Task: estimate the PBEsol result for a (112̄0) slab of WTiSi₂C₄ (P3m1, No. 156) (4.7 Å slab).
Answer: surface energy 2.28 J/m2

Task: estimate the HSE06 result for a (110) slab of VW₂GeSi₅ (I4mm, No. 107) (6.8 Å slab) (remark: doubtful: it includes the strain energy of another functional's geometry).
Answer: surface energy 2.44 J/m2

Task: estimate the PET-OMat-S (machine-learned potential) result for the (100) surface of Cs2TeCl4Br2 (I4/mmm) (7.5 Å film).
Answer: surface energy 0.05 J/m2

Task: estimate the HSE06 result for a (001) slab of VP₄ (C2/c, No. 15) (5.4 Å slab) (remark: doubtful: it includes the strain energy of another functional's geometry).
Answer: surface energy 0.95 J/m2